The reaction [C4H9S]* + LaCp3 → C5H5* + [C4H9S]La(C5H5)2 (LaCp3 = tris(cyclopentadienyl)lanthanum) at a full inhibitor layer of butanethiol (bound by BuSH → C4H9S* + ½ H2; 5.6 per nm²), less one molecule per cell, on bare TiN(100) (1.78 nm² cell, gas at 10 Pa) was studied in transition-state theory on r2SCAN+rVV10 (remark: not checked against measurements; from a constrained structure, not a true saddle; in the adsorbed product the ligand only bridges to the surface; other bonds change too; the reference layer relaxed to a lower form; the top may be a constrained point on the way into the layer; with estimated vibrations), where its log10 of the back-reaction rate constant in s⁻¹ at 250 °C equals 10.5.
The reaction Ru(acac)2(CO)2 → RuC12H14O6* (in which its C bonds to the surface's O; Ru(acac)2(CO)2 = bis(acetylacetonato)dicarbonylruthenium) on hydroxylated monoclinic ZrO2(-111) with 4.5 bridging OH nm⁻² (1.33 nm² cell) was studied in r2SCAN+rVV10 (remark: this method missed its lab check on barriers; crowded by its periodic images; includes a rearrangement of the surface; the adsorbed molecule has a nearly broken bond; the saddle may be that of another motion), where its activation barrier relative to the adsorbed state equals 2.72 eV.
The reaction [C8H17O3P]H* + MoCl5 → [C8H17O3P]MoCl4* + HCl at a full inhibitor layer of octylphosphonic acid (bound by OctPO3H2 → PC8H18O3* + ½ H2; 5.9 per nm²), less one molecule per cell, on bare Mo(110) surface (1.54 nm² cell, gas at 10 Pa) was studied in transition-state theory on rev-vdW-DF2//r2SCAN+rVV10 (remark: not checked against measurements; a higher saddle may lie on the way; each molecule is taken to wait as the bound ion; from a constrained structure, not a true saddle; the reference layer relaxed to a lower form; with estimated vibrations), where its log10 of the reactive sticking probability at 400 °C equals -8.0.
Within transition-state theory on rev-vdW-DF2//r2SCAN+rVV10, the reaction Ru(tmm)(CO)3 → Ru(tmm)(CO)2* + CO (Ru(tmm)(CO)3 = tricarbonyl(trimethylenemethane)ruthenium) at a full inhibitor layer of butanethiol (bound by BuSH + OH* → C4H9S* + H2O; 5.8 per nm²), less one molecule per cell, on hexagonal-phase La2O3(0001) hydroxylated to 10.0 OH groups/nm² (1.20 nm² cell, gas at 10 Pa) (remark: not checked against measurements; from a constrained structure, not a true saddle; the slab has a lower form; the surface has many forms, and lower ones may exist; with estimated vibrations) is found to have a log10[k(250 °C)/s⁻¹] for the adsorbed precursor state reacting of -26.5.
Within transition-state theory on r2SCAN+rVV10, the reaction O-H* + MoO2(acac)2 → O-MoO2(acac)* + Hacac (MoO2(acac)2 = bis(acetylacetonato)dioxomolybdenum) at a full inhibitor layer of (dimethylamino)trimethylsilane (bound by SiMe3(NMe2) + H* → SiC3H9* + C2H7N; 2.7 per nm²), less one molecule per cell, on a-Al2O3 slab with 7.2 surface OH per nm² (1.11 nm² cell, gas at 10 Pa) (remark: not checked against measurements; crowded by its periodic images; one patch of a glass that a learned potential made; the slab has a lower form; with estimated vibrations) is found to have a log10 of the net rate per site in s⁻¹ at 150 °C, ignoring competing reactions of 1.3, a log10 of the net rate per site in s⁻¹ at 250 °C, ignoring competing reactions of 1.5 and a log10 of the net rate per site in s⁻¹ at 350 °C, ignoring competing reactions of 0.7.
The reaction [C3H7O]* + Hf(NMe2)4 → NMe2* + [C3H7O]Hf(NMe2)3 (Hf(NMe2)4 = tetrakis(dimethylamido)hafnium) at a full inhibitor layer of isopropanol (bound by iPrOH → C3H7O* + ½ H2; 3.4 per nm²) on bare Cu(111) surface (1.48 nm² cell) was studied in optB88-vdW//r2SCAN+rVV10 (remark: not checked against measurements; from a constrained structure, not a true saddle), where its TS energy relative to separated reactants equals -0.08 eV and its activation barrier relative to the adsorbed state equals 0.75 eV.
The reaction O-H* + HfCp(NMe2)3 → O-Hf(C5H5)(NMe2)2* + HNMe2 (HfCp(NMe2)3 = (cyclopentadienyl)tris(dimethylamido)hafnium) at a full inhibitor layer of 1-hexyne (bound by BuCCH + OH* → C6H9* + H2O; 5.0 per nm²) on a-HfO2 slab with 6.7 surface OH per nm² (1.19 nm² cell) was studied in ωB97M-V//r2SCAN+rVV10 (remark: not checked against measurements; from a constrained structure, not a true saddle; one patch of a glass that a learned potential made), where its TS energy relative to separated reactants equals 6.75 eV, its activation barrier relative to the adsorbed state equals 7.71 eV and its ΔETS = ETS(with inhibitor) − ETS(without inhibitor), best site on each surface equals 8.56 eV.
The reaction Co(CO)3(NO) → Co(CO)3* + NO* on bare Ru(0001) surface (1.01 nm² cell) was studied in RPBE//r2SCAN+rVV10 (remark: not checked against measurements), where its reaction energy to the adsorbed products, relative to the separated reactants equals -1.57 eV.